Computed values

Within DFT-PBEsol, Ge(Al) (site 2 of 2) in Ga2Al2BAs5 (space group R3m) (1 of 8 replaced) is found to have a substitution energy of 1.44 eV.
Ge(Pt) in Cu3Au-type Pt3In (1 of 24 replaced) was studied in r2SCAN+SOC (remark: doubtful: it includes the strain energy of another functional's geometry), where its substitution energy equals -0.06 eV.
Nb(Ge) in tetragonal germania (1 of 8 replaced) was studied in DFT-PBEsol, where its substitution energy equals -1.81 eV.
Within DFT-PBEsol, Mn(Cu) in CuZrP2 (space group P4/nmm) (1 of 8 replaced) is found to have a substitution energy of -0.14 eV.
Within vdW-DF2, Ag substituting for Mg (site 3 of 3) in Ba2Mg4Sn3Ge (space group C222) (1 in 12) (remark: doubtful: it includes the strain energy of another functional's geometry) is found to have a substitution energy of 0.62 eV.
Cr(W) in WMoO4 (space group P-6m2) (+2% (0001) epitaxial strain, dopant fraction 1/4) was studied in rev-vdW-DF2, where its substitution energy equals 0.84 eV.
Au substituting for Hg in K2HgGeI6 (space group R3) (1 in 4) was studied in DFT-HSE06 (remark: doubtful: it includes the strain energy of another functional's geometry), where its substitution energy equals 1.61 eV.
Zr(Y) in YAuO (space group P4/nmm) (1 of 8 replaced) was studied in PET-MAD-S 1.6 (machine-learned potential), where its substitution energy equals 0.66 eV.
Cu(Pd) in PdPtNi2Ge2 (space group P4mm) (1 of 4 replaced) was studied in WC (remark: doubtful: it includes the strain energy of another functional's geometry), where its substitution energy equals 1.32 eV.
Within DFT-PBEsol, Ga(Al) in Pt3Al (space group P4/mbm) (1 of 8 replaced) is found to have a substitution energy of 0.97 eV.
Within r2SCAN+D3(BJ), P substituting for Se (next to 3 Zr) in HfZrS2Se2 (space group P2/m) (1 in 8) (remark: doubtful) is found to have a substitution energy of 2.31 eV.
Within r2SCAN+D3(BJ), Sb substituting for Hg (site 2 of 2) in CuHgSeBr (space group Pmma) (1 in 8) is found to have a substitution energy of 1.88 eV.
Within DFT-PBEsol, Cr(Mn) in Ag4Mn3Te8 (space group R-3m) (1 of 6 replaced) is found to have a substitution energy of -0.08 eV.
Within DFT-HSE06, Si(P) (site 2 of 2) in Nb2AsP (space group C2) (1 of 9 replaced) (remark: doubtful: it includes the strain energy of another functional's geometry) is found to have a substitution energy of 1.62 eV.
Within DFT-r2SCAN, Sn(Mg) (4-fold site) in Ba2Mg3In4Al (space group C222) (1 of 9 replaced) (remark: doubtful) is found to have a substitution energy of -0.18 eV.
Within PET-OMat-S (machine-learned potential), As(Si) (next to 4 C) in disilicon carbide (Si2C) (space group I-4m2) (1 of 20 replaced) is found to have a substitution energy of 2.82 eV.
P(As) in lautite (CuAsS) (1 of 16 replaced) was studied in DFT-PBEsol, where its substitution energy equals -0.17 eV.
A vanadium substitutional on Ti (next to 8 Al, 1 Ta and 3 Ti) in Ti5TaAl6 (space group Cmmm) (1 of 15 replaced) was studied in DFT-HSE06, where its substitution energy equals 0.31 eV.
Ga substituting for Cu in Cu2O (space group Pn-3m) (1 in 16) was studied in DFT-HSE06 (remark: doubtful: it includes the strain energy of another functional's geometry), where its substitution energy equals 0.54 eV.
Within PET-OMat-S (machine-learned potential), Ti substituting for Ni in B2 NiAl (space group Pm-3m) (1 in 16) is found to have a substitution energy of 1.62 eV.
A vanadium substitutional on Ti in Sr2HfTiO6 (space group C2/m) (1 of 4 replaced) was studied in DFT-r2SCAN, where its substitution energy equals 2.33 eV.
Sn(Si) in Y4SiAsS2 (space group P2/m) (1 of 4 replaced) was studied in DFT-PBEsol, where its substitution energy equals 0.59 eV.
As(Si) in Ti5Ge2Si (space group Fmmm) (1 of 4 replaced) was studied in r2SCAN+SOC (remark: doubtful: it includes the strain energy of another functional's geometry), where its substitution energy equals -0.90 eV.
Fe(Mo) in WMo2Cr (space group P4/mmm) (1 of 16 replaced) was studied in DFT-PBEsol, where its substitution energy equals 0.55 eV.